r²SCAN predicts that Li₄TiO₄ (space group Cmcm) (for T = 600 K) has a Λ_median of heat-carrying phonons of 11 nm, a median speed of heat-carrying phonons of 4.1 km s⁻¹ and a median heat-carrier lifetime of 2.5 ps.
r2SCAN+rVV10 predicts that AuAsSe (space group Cm) (for T = 300 K) has a Λ_median of heat-carrying phonons of 51 nm, a median speed of heat-carrying phonons of 1.7 km s⁻¹ and a median heat-carrier lifetime of 25 ps.